Calculations on Zn solute at the Σ9(221)[1-10] STGB in fcc Cu (on a Cu site at a distance of 3.4 Å from the grain boundary plane, 1 solute atom per 0.77 nm² of boundary) with r2SCAN meta-GGA (remark: this method missed its lab check) yield a solute segregation energy, referenced to a substitutional site in bulk Cu (negative values favour segregation) of 0.01 eV.